Computed values

- monoclinic Th6Sb3AsP2 in C2/m: r2SCAN+rVV10 occupied Sb 5p band centre relative to EF -2.66 eV, number of electrons in occupied 4s states per As atom 1.4, occupied As 4s band centre relative to EF -11.15 eV, number of electrons in occupied 4p states per As atom 3.6, occupied As 4p band centre relative to EF -3.29 eV, number of electrons in occupied 3p states per P atom 3.6
- rhombohedral Y8AsP3Se4 in R-3m: r²SCAN occupied P 3p band centre relative to EF -3.43 eV, number of electrons in occupied 4p states per Se atom 4.7, occupied Se 4p band centre relative to EF -4.72 eV
- rhombohedral La8As3Te4Se in R-3m: r2SCAN+rVV10 occupied Se 4p band centre relative to EF -4.37 eV
- UGeSe in I4/mmm: r²SCAN occupied Ge 4p band centre relative to EF -2.30 eV, number of electrons in occupied 4p states per Se atom 4.3, occupied Se 4p band centre relative to EF -3.40 eV
- monoclinic La3SrAs4 in P2/c: r2SCAN+rVV10 occupied As 4p band centre relative to EF -1.06 eV
- monoclinic Cu5Ge2S7 in C2: r²SCAN occupied S 3p band centre relative to EF -4.20 eV
- tetragonal CeSbTe in P4/nmm: r2SCAN+rVV10 occupied Sb 5p band centre relative to EF -2.67 eV, number of electrons in occupied 5s states per Te atom 1.7, occupied Te 5s band centre relative to EF -10.80 eV, number of electrons in occupied 5p states per Te atom 4.4, occupied Te 5p band centre relative to EF -2.44 eV
- monoclinic GaY4AsSe2 in P2/m: r²SCAN occupied As 4s band centre relative to EF -11.04 eV, number of electrons in occupied 4p states per As atom 4.0, occupied As 4p band centre relative to EF -2.90 eV, number of electrons in occupied 4p states per Se atom 4.7, occupied Se 4p band centre relative to EF -4.42 eV
- tetragonal Cu2LaAs2 in P4/nmm: r²SCAN occupied As 4s band centre relative to EF -11.78 eV, number of electrons in occupied 4p states per As atom 3.9, occupied As 4p band centre relative to EF -4.08 eV
- rhombohedral Sn2AsS in R-3m: r²SCAN occupied As 4p band centre relative to EF -3.14 eV, number of electrons in occupied 3p states per S atom 4.5, occupied S 3p band centre relative to EF -3.59 eV
- orthorhombic Cu6BiSe6 in Pnma: r²SCAN occupied Se 4p band centre relative to EF -3.74 eV
- YNiTe2 in P2/m: r2SCAN+rVV10 occupied Te 5p band centre relative to EF -3.24 eV
- BaCoAm2S5 in I4/mcm: r²SCAN occupied Am 5f band centre relative to EF -0.77 eV, number of electrons in occupied 3p states per S atom 4.7, occupied S 3p band centre relative to EF -2.81 eV
- orthorhombic Fe2YGeC in Cmcm: r²SCAN occupied Ge 4p band centre relative to EF -3.76 eV, number of electrons in occupied 2p states per C atom 3.3, occupied C 2p band centre relative to EF -3.56 eV
- La4SnS3 in I4/mmm: r2SCAN+rVV10 occupied Sn 5p band centre relative to EF -1.70 eV, number of electrons in occupied 3p states per S atom 4.6, occupied S 3p band centre relative to EF -4.37 eV
- orthorhombic La4CBiTe in Cmcm: r2SCAN+rVV10 occupied Te 5p band centre relative to EF -4.05 eV
- monoclinic ThRb2CsI8 in P2/m: r2SCAN+rVV10 occupied Th 5f band centre relative to EF -2.20 eV, number of electrons in occupied 5p states per I atom 5.4, occupied I 5p band centre relative to EF -2.51 eV
- Hf2GeC in P63/mmc: r²SCAN occupied C 2p band centre relative to EF -3.77 eV
- tetragonal LaSeS in I4/mmm: r²SCAN occupied S 3p band centre relative to EF -3.26 eV
- hexagonal Sc4SiC2Bi in P-6m2: r²SCAN occupied Bi 6s band centre relative to EF -11.38 eV, number of electrons in occupied 6p states per Bi atom 3.6, occupied Bi 6p band centre relative to EF -3.19 eV
- La2BiS in R-3m: r2SCAN+rVV10 occupied Bi 6p band centre relative to EF -2.12 eV, number of electrons in occupied 3p states per S atom 4.6, occupied S 3p band centre relative to EF -4.49 eV
- monoclinic La6SbP3S2 in C2/m: r2SCAN+rVV10 occupied Sb 5p band centre relative to EF -2.10 eV, number of electrons in occupied 3p states per P atom 3.8, occupied P 3p band centre relative to EF -2.52 eV, number of electrons in occupied 3p states per S atom 4.6, occupied S 3p band centre relative to EF -4.19 eV
- Sn2AsSe in R-3m: r2SCAN+rVV10 occupied As 4p band centre relative to EF -3.22 eV, number of electrons in occupied 4p states per Se atom 4.4, occupied Se 4p band centre relative to EF -3.44 eV
- tetragonal CuErAs2 in P4/nmm: r²SCAN occupied As 4p band centre relative to EF -3.37 eV